Task: estimate the PET-MAD-S 1.6 (machine-learned potential) result for ZrCuAl4 [Cmme].
Answer: Hill-averaged shear modulus GH 18.61 GPa, E_Hill 52.25 GPa, Hill-averaged Poisson ratio 0.404, vL (polycrystal) 5.226 km s⁻¹, polycrystalline shear wave velocity 2.100 km s⁻¹ and Debye temperature ΘD from the average sound velocity 274.2 K

Q: What does r²SCAN+rVV10 give for ZrPbS [P4/nmm] (-1.5% biaxial strain in the (001) plane) (remark: doubtful: it includes the strain energy of another functional's geometry)?
A: The strain energy is 12.64 meV/atom.

Q: What does SevenNet-0+D3(BJ) (machine-learned potential) give for 3R-InSe (-3% uniaxial strain along [0001], other dimensions held) (remark: without LO-TO splitting)?
A: The ω_max(Γ) is 240 cm-1.
Measurements on unstrained InSe (γ (3R), R3m) find a highest zone-centre phonon of 225 cm⁻¹ (single crystal, A1 nonpolar mode, Raman scattering).

Task: estimate the PBE result for ScInGaN3 [P3m1] (+1.5% uniaxial strain along [1-100]).
Answer: strain energy 1.566 meV/atom and σ (uniaxial, tension positive) 2.469 GPa